tetragonal Au2SnTi (P4/mmm), neutral tin-on-gold antisite (Sn_Au), 32-atom cell by OFR2 -> density of states N(E) averaged over approximately E_F ± 0.4 eV 0.630 states/eV per atom
tetragonal Au2PSr(100) surface (I-4m2), 6.5 Å film by BEEF-vdW -> γ_surf 0.67 J m-2
hexagonal NW (P-6m2), fluorine-on-nitrogen substitution (F_N), 25% F by vdW-DF3-opt1 -> density of states N(E) averaged over approximately E_F ± 0.4 eV 0.448 states/eV per atom
monoclinic Nb2Se (C2/m) by r²SCAN -> calculated bandgap energy 0.00 eV
orthorhombic IrLa4Ru(100) surface (Cmmm), 9.4 Å film by GGA-PBEsol -> E_vac − E_F 2.65 eV
Sc6Al2N (Fm-3m) by r²SCAN -> lattice parameter along the a axis 8.866 Å, density 3.219 g cm⁻³, mean nearest-neighbour distance 2.388 Å, ⟨d_NN⟩ for Sc 2.174 Å
monoclinic NNbO3Zr(100) surface (P2_1), 5.0 Å film by HISS -> calculated minimum direct band gap 4.433 eV
monoclinic AlB2InN4 (Pm), neutral vacancy on the boron sublattice (V_B) (site 1 of 2), 32-atom cell by PBE0 -> calculated width of the largest electronic gap close to E_F 1.859 eV, total spin moment per cell 3 Bohr magnetons, highest spin moment of any atom 0.545 Bohr magnetons
tetragonal La2MoO5 (I4/m), niobium-on-molybdenum substitution (Nb_Mo), 1 in 4 by HSE (remark: doubtful) -> ΔE_sub -1.62 eV
tetragonal CaZn5Zr4 (P4/mmm) by vdW-DF-C09 -> density of states N(E) averaged over approximately E_F ± 0.2 eV 0.489 states/eV per atom
tetragonal Bi2CaP2Pt7 (I4/mmm), cobalt-on-platinum substitution (Co_Pt) (12-fold site), 1 in 14 by HSEsol -> density of states N(E) averaged over approximately E_F ± 0.4 eV 0.295 states/eV per atom, electron spin polarization in an energy window around E_F -2.75 %, total spin moment per cell 1.919 Bohr magnetons, highest spin moment of any atom 1.921 Bohr magnetons
tetragonal Mg5SSe4 (I-4) by PBEsol+D3(BJ) -> m_e* 0.20 m0
GaSiO3 (P-31m), (11-20) surface, 4.7 Å film by GGA-PBEsol (remark: doubtful: the cells may differ in a second way, such as a distortion that only some of them made, so their differences needn't come from the stated change) -> γ_surf 1.05 J m-2
monoclinic Al2AsB2N3 (Cm) by r²SCAN -> calculated bandgap energy 0.00 eV
trigonal Pd12Ti3Zr (P-3m1) by rev-vdW-DF2 (remark: doubtful: it includes the strain energy of another functional's geometry) -> formation energy -0.70 eV atom⁻¹
tetragonal AlLa5Se8 (I-4), bromine-on-selenium substitution (Br_Se) (site 1 of 2), 1 in 16 by HSE -> calculated energy separation between the highest filled and lowest empty states 0.000 eV
tetragonal B2BaIrRh(100) surface (I-4m2), 7.8 Å film by HSE12s -> density of states N(E) averaged over approximately E_F ± 0.2 eV 0.260 states/eV per atom
monoclinic AuBa8In2(001) surface (C2/m), 7.6 Å film by r²SCAN -> E_vac − E_F 2.50 eV
Ti3Ta4SiC4 (P3m1), neutral Si-on-C antisite (site 2 of 4), 48-atom cell, from the pure elements by PET-MAD-S 1.6 (machine-learned potential) -> energy of formation 3.56 eV
tetragonal Ga5HfIr (P4/mmm), germanium-on-gallium substitution (Ge_Ga) (12-fold site), 20% Ge by GGA-PBEsol -> density of states N(E) averaged over approximately E_F ± 0.4 eV 0.352 states/eV per atom
monoclinic Ge8Si3Sn (Pm), neutral silicon-on-germanium antisite (Si_Ge) (site 8 of 8), 24-atom cell, from the pure elements by TPSS (remark: doubtful: it includes the strain energy of another functional's geometry) -> energy of formation -0.03 eV
tetragonal AsFrNa2S4(100) surface (I-42m), 14.4 Å film by HSE -> mean nearest-neighbour distance 2.495 Å, geometric slab thickness excluding atomic radii 13.36 Å, shortest nearest-neighbor distance 2.146 Å
tetragonal At2Cs2ORb2(100) surface (I4/mmm), 8.5 Å film by r2SCAN+D4 -> E_vac − E_CBM 1.69 eV
trigonal HfPt3Se6Te2 (P3m1), phosphorus-on-selenium substitution (P_Se) (site 2 of 6), 1 in 18 by rVV10 -> ΔE_sub 0.63 eV
rhombohedral F2NpO2 (R-3m), freestanding sheet, 1 layer by HSE06+D3(BJ) (remark: doubtful) -> m_e* 6.37 m0
monoclinic CdMg2O4Zn (Pm), silver-on-cadmium substitution (Ag_Cd) (site 1 of 2), 1 in 4 by GGA-PBEsol -> ΔE_sub 2.83 eV
orthorhombic Ga3NPSb(100) surface (Imm2), 7.3 Å film by r2SCAN+D3(BJ)-ATM -> γ_surf 0.59 J m-2
monoclinic AlIn2N3 (Cm), neutral vacancy on the nitrogen sublattice (V_N) (site 6 of 6), 36-atom cell by DFT-LDA (remark: doubtful) -> total spin moment per cell 0.000 Bohr magnetons, highest spin moment of any atom 0.000 Bohr magnetons
B11 TiAu (P4/nmm) by optB88-vdW -> density of states N(E) averaged over approximately E_F ± 0.4 eV 0.623 states/eV per atom
rhombohedral Cu2O4Zn (R3m), gold-on-zinc substitution (Au_Zn) (6-fold site), 1 in 4 by r²SCAN -> lattice parameter along the a axis 5.870 Å, c 14.60 Å, avg. dopant–NN distance (6 neighbors) 2.022 Å, per-atom volume change ΔV/V_0 2.494 %
monoclinic S8SnTaW2 (Cm), freestanding sheet, 1 layer by r2SCAN+D3(BJ) -> density of states N(E) averaged over approximately E_F ± 0.2 eV 0.337 states/eV per atom
Ba4PbSeI2 (P2/m), S substituting for I (site 1 of 2), 1 in 8 by GGA-PBEsol -> calculated energy separation between the highest filled and lowest empty states 0.000 eV